Simulation summary

crystal & system & method & remark & result \\
\hline
adsorbate-free Cu$_2$O(111) & ordered monolayer of the thiol C12H10S (R-SH → RS* + H*, R = biphenyl-4-yl, H* on a surface anion), 3.23 × 10¹⁴ molecules/cm², 1 per cell & BEEF-vdW on rev-vdW-DF2 geometries & this kind of calculation missed its lab check; such changes were mostly too negative; a non-stoichiometric surface may be more stable; includes a rearrangement of the surface & change in work function on coating (the step in the vacuum level, with no band bending) -1.13 eV \\
bare Mo(110) & ordered monolayer of the thiol C4H10S (R-SH → RS* + ½ H2, R = butyl), 4.77 molecules per nm², 1 per cell & rev-vdW-DF2 & this kind of calculation missed its lab check; such changes were mostly too negative & change in work function on coating -2.26 eV \\
clean alpha-Al$_2$O$_3$ (0001) & ordered monolayer of the carboxylic acid C3H6O2 (R-COOH → RCOO* + H*, R = ethyl, H* on a surface anion), 3.41 × 10¹⁴ molecules/cm², 2 per cell & BEEF-vdW on rev-vdW-DF2 geometries & this kind of calculation missed its lab check; such changes were mostly too negative; a surface atom has sunk, which raises the work function, and another form may be as low & change in work function on coating (the step in the vacuum level, with no band bending) 0.47 eV \\
unmodified cobalt (0001) & ordered monolayer of the phosphonic acid C11H23O3P (R-PO(OH)2 → RPO3H* + ½ H2, R = undec-10-enyl), 4.76 × 10¹⁴ molecules/cm², 1 per cell & rev-vdW-DF2 & this kind of calculation missed its lab check; such changes were mostly too negative & change in work function on coating -1.34 eV \\
unmodified copper (111) & ordered monolayer of the phosphonic acid C6H2F5O3P (R-PO(OH)2 → RPO3H* + ½ H2, R = pentafluorophenyl), 3.04 × 10¹⁴ molecules/cm², 1 per cell & r²SCAN+rVV10 on rev-vdW-DF2 geometries & this kind of calculation missed its lab check; such changes were mostly too negative & change in work function on coating -0.12 eV \\
clean (001) surface of monoclinic HfO$_2$ & ordered monolayer of the phosphonic acid C4H11O3P (R-PO(OH)2 → RPO3H* + H*, R = butyl, H* on a surface anion), 3.79 × 10¹⁴ molecules/cm², 1 per cell & BEEF-vdW on rev-vdW-DF2 geometries & this kind of calculation missed its lab check; such changes were mostly too negative; includes a rearrangement of the surface & change in work function on coating (the step in the vacuum level, with no band bending) -1.53 eV \\
bare W(110) & ordered monolayer of the thiol C8H18S (R-SH → RS* + ½ H2, R = octyl), 3.54 molecules per nm², 1 per cell & rev-vdW-DF2 & this kind of calculation missed its lab check; such changes were mostly too negative & change in work function on coating -2.13 eV \\
bare anatase TiO$_2$(101) slab & ordered monolayer of the amine C12H27N (R-NH2 → RNH2*, R = dodecyl), 5.17 × 10¹⁴ molecules/cm², 2 per cell & BEEF-vdW on rev-vdW-DF2 geometries & this kind of calculation missed its lab check; such changes were mostly too negative & change in work function on coating (the step in the vacuum level, with no band bending) -2.87 eV \\
clean (001) surface of monoclinic WO$_3$ & ordered monolayer of the phosphonic acid C4H11O3P (R-PO(OH)2 → RPO3H* + H*, R = butyl, H* on a surface anion), 3.69 × 10¹⁴ molecules/cm², 2 per cell & r²SCAN+rVV10 on rev-vdW-DF2 geometries & this kind of calculation missed its lab check; such changes were mostly too negative; protons moved, so the layer isn't quite the equation's product & change in work function on coating (the step in the vacuum level, with no band bending) -1.89 eV \\
hydrogen-terminated silicon (100) 2×1 surface with one hydrogen atom on every dimer atom & ordered monolayer of the alkene C20H40 (Si-H* + R-CH=CH2 → Si-CH2CH2R*, R = octadecyl), 3.38 × 10¹⁴ molecules/cm², 2 per cell & optB88-vdW on rev-vdW-DF2 geometries & this kind of calculation missed its lab check; such changes were mostly too negative & change in work function on coating (the step in the vacuum level, with no band bending) -0.71 eV \\
clean ($\bar{1}$11) surface of monoclinic ZrO$_2$ & ordered monolayer of the sulfonic acid C8H18O3S (R-SO3H → RSO3* + H*, R = octyl, H* on a surface anion), 4.51 × 10¹⁴ molecules/cm², 2 per cell & optB88-vdW on rev-vdW-DF2 geometries & this kind of calculation missed its lab check; such changes were mostly too negative & change in work function on coating (the step in the vacuum level, with no band bending) -0.47 eV \\
unmodified ruthenium (0001) & ordered monolayer of the carboxylic acid C12H24O2 (R-COOH → RCOO* + ½ H2, R = undecyl), 5.29 × 10¹⁴ molecules/cm², 1 per cell & r²SCAN+rVV10 on rev-vdW-DF2 geometries & this kind of calculation missed its lab check; such changes were mostly too negative & change in work function on coating -1.82 eV \\
bare Ag(111) & ordered monolayer of the phosphonic acid C12H27O3P (R-PO(OH)2 → RPO3H* + ½ H2, R = dodecyl), 4.63 molecules per nm², 1 per cell & optB88-vdW on rev-vdW-DF2 geometries & this kind of calculation missed its lab check; such changes were mostly too negative; noisy by about 0.05 eV & change in work function on coating -0.78 eV \\
adsorbate-free TiN(100) & ordered monolayer of the alkyne C10H18 (R-C≡CH → RCC* + ½ H2, R = octyl), 3.2 × 10¹⁴ molecules/cm², 2 per cell & rev-vdW-DF2 & this kind of calculation missed its lab check; such changes were mostly too negative & change in work function on coating 0.77 eV \\